{"compound": "single Zn interstitial in H-free a-SiOC containing 9% C", "system": "εF = Eg/2, referenced to the VBM", "method": "PBEsol on r²SCAN geometries", "remark": "not checked against measurements; the glass is a bond-switching model; no lower charge was tried", "charge state with the lowest formation energy [e]": 0.00}
{"compound": "polar orthorhombic (Pca21) ZrO2 with uncompensated vacancies on 3.12% of the O sites", "system": "stress-free, Zr32O62 cell, single domain, axis 1 the long one and 3 along the polarization as counted from fluorite", "method": "LDA", "remark": "not checked against measurements", "elastic stiffness coefficient c11 (Voigt notation) [GPa]": 392, "elastic stiffness coefficient c22 (Voigt notation) [GPa]": 373, "elastic stiffness coefficient c33 (Voigt notation) [GPa]": 326, "elastic stiffness coefficient c23 (Voigt notation) [GPa]": 123, "elastic stiffness coefficient c13 (Voigt notation) [GPa]": 125, "elastic stiffness coefficient c12 (Voigt notation) [GPa]": 167}
{"compound": "transition state for the gas-phase reaction of SiCl3(CH2CH2CH3) with Si(OOH)(OSiH3)3 to give Si(OSiH3)3(OOSiCl2(CH2CH2CH3)) and HCl", "system": "singlet path; second reactant: a molecular model of a hydroperoxide; surface modeled: silica", "method": "ωB97X-D3(BJ)", "modulus of the imaginary frequency ω‡ [cm-1]": 186, "Hirshfeld charge of the first reactant fragment [e]": -0.15}
{"compound": "a-In–Ga–Zn–O with cation ratio In:Ga:Zn = 1:3:6", "system": "Ga atom (with a share of the trapped electrons; neighbours O at 1.82, 1.88 and 1.93 Å; nearest metal Ga at 2.35 Å; 4.18 Å from the defect) at interstitial H (charge -1; as a hydroxyl; nearest metals Zn at 2.3 Å, Zn at 2.4 Å, Ga at 2.4 Å, Zn at 2.7 Å and Zn at 2.9 Å)", "method": "HSE06 ΔSCF on r²SCAN geometries", "remark": "not checked against measurements; a learned potential made the glass; metals trap two of the electrons, and in HSE06 such forms are almost never as stable as charge +1; without the cell's charged background, about 0.2 eV higher per unit of positive charge", "Ga 2p BE shift vs. mean Ga BE of the defect-free film [eV]": -0.52}
{"compound": "4H-carborundum", "system": "O(C), at the k site of the C sublattice, magnetization 1 μB (charge state +1) and 0 μB (charge state 0), metastable geometry in charge state +1", "method": "HISS", "remark": "this method missed its lab check", "(+/0) donor level above the valence band [eV]": 2.68, "(+/0) donor level below the conduction band [eV]": 1.01}
{"compound": "reaction Ru(EtCp)2(g) + 5 H2(g) → Ru(s) + 7 C2H4(g)", "method": "optB88-vdW//rev-vdW-DF2", "remark": "this method missed its lab check, putting depositions too far uphill", "ΔE_rxn (electronic) [eV]": 2.10, "ΔrG at 200 °C, pi = 1 bar for every gas [eV]": 0.78, "ΔrG at 300 °C, pi = 1 bar for every gas [eV]": 0.40, "ΔrG at 400 °C, pi = 1 bar for every gas [eV]": 0.05}
{"compound": "an N vacancy in a stack of amorphous Ta2O5 between TiN(001) electrodes with 5.2 more O per nm²", "system": "4.3 Å inside the electrode from interface 1, at a site bonded to 6 Ti, 8.6×10¹³ per cm²", "method": "LAK", "remark": "one site in one model; only its sign was checked against measurements", "change in electron barrier height, ΔΦB,n (positive = higher EWF) [eV]": 0.05}
{"compound": "a-In–Ga–Zn–O with cation ratio In:Ga:Zn = 2:1:1", "system": "Zn atom (bonded to 3 O; to 4 O without the defect; 1.62 Å from the defect) at an O vacancy (charge 0; the missing O was bonded to 1 Ga and 2 Zn; nearest metals Ga at 1.6 Å, Zn at 1.6 Å, Zn at 2.8 Å, Zn at 3.0 Å and Zn at 3.3 Å)", "method": "r²SCAN", "remark": "such values missed their lab check; a learned potential made the glass", "⁶⁷Zn quadrupolar coupling constant C_Q [MHz]": 16.2, "quadrupole asymmetry parameter η": 0.22}
{"compound": "fcc Ir(100) dosed at random with C to 7.6 atoms/nm² and then annealed", "system": "averaged over 2 configurations, surface cell area 118 Å²", "method": "r²SCAN", "mean Ir–C bond distance across the interface between added atoms and substrate [Å]": 2.04}
{"compound": "gas-phase reaction SbH2(NiPr2) → SbH2(NHiPr) + propene", "method": "r²SCAN-D4//PBE0-D3(BJ)", "remark": "not checked against measurements", "ΔH‡ (298 K), one step [kJ/mol]": 245.8}
{"compound": "gas-phase dissociative ionization e⁻ + SiMeF → SiMe⁺ + F + 2 e⁻", "method": "PBE0-D3(BJ)//ωB97X-D3(BJ)", "remark": "not checked against measurements", "reaction threshold energy from thermochemistry at 0 K [eV]": 13.20}
{"compound": "a-In–Ga–Zn–O with cation ratio In:Ga:Zn = 5:1:6", "system": "O atom (neighbours Zn at 1.95 Å (which has 4 O), Zn at 2.07 Å (3 O), In at 2.24 Å (5 O), In at 2.30 Å (6 O); 2.66 Å from the defect) at an O vacancy holding one H (charge 0; as H on metal; the missing O was bonded to 1 In and 3 Zn; nearest metals Zn at 1.9 Å, Zn at 2.0 Å, In at 2.2 Å, Zn at 2.2 Å and Zn at 3.1 Å)", "method": "HSE06 on r²SCAN geometries", "remark": "a learned potential made the glass; it may ionize in a larger cell; this form is never the stable one in HSE06", "spin-up minus spin-down s-electron count in the atomic PAW sphere [electrons]": 0.005, "on-site p spin magnetisation within the PAW radius [electrons]": 0.025}
{"compound": "WCl5 + SiH3 → WCl4 + SiH3Cl reaction with all species adsorbed on the Si-terminated (112) surface of the tetragonal phase of WSi2", "method": "rev-vdW-DF2", "remark": "this method missed its lab check; the saddle is mainly another motion than the bond's breaking; a reactant or product has no intact minimum; further bonds break past the saddle", "reaction barrier referenced to the separately adsorbed reactants [eV]": 0.29}
{"compound": "Ru(CH3NC(CH3)NCH2)(Me-amd)(CO)2 adsorbed on Al-terminated RuAl(100)", "system": "Me-amd: N,N'-dimethylacetamidinate", "method": "rev-vdW-DF2", "remark": "some starts fell apart, so it may be short-lived", "largest Ru-C bond length inside the adsorbate [Å]": 2.37, "largest C-O bond length inside the adsorbate [Å]": 1.20}
{"compound": "amorphous SiO2 with 4.1 OH per nm²", "system": "tricarbonyl(2,3-dimethylbutadiene)ruthenium adsorbed on a full inhibitor layer of trimethoxy(propyl)silane (bound by Si(nPr)(OMe)3 + H* → SiC5H13O2* + CH4O; 2.8 per nm²), less one molecule per cell,, 1.45 nm² cell", "method": "r²SCAN+rVV10", "remark": "not checked against measurements; one patch of a glass that a learned potential made; the slab has a lower form", "molecular adsorption energy, E(surface + molecule) − E(surface) − E(molecule) [eV]": -0.90}
{"compound": "reaction Rh(C2H4)2(Cp)* → Rh(C2H4)2* + (Cp)* on Rh(111)", "method": "r²SCAN+rVV10//rev-vdW-DF2", "remark": "the same calculation in rev-vdW-DF2 missed its lab check; the path may rise further; only an estimate, as no saddle converged; the slab's lower magnetic state isn't used", "reaction barrier measured from the adsorbed reactant [eV]": 0.61, "transition-state energy referenced to the vapour-phase reactant [eV]": -1.16}